Crystal, Space group, Case, Method, Computed smallest valence-to-conduction band gap at the same k-point [eV]
triclinic Sr10N4SeS3, "P1, #1", "(010) in-plane biaxial strain of -3%, no out-of-plane cell relaxation", rev-vdW-DF2, 0.939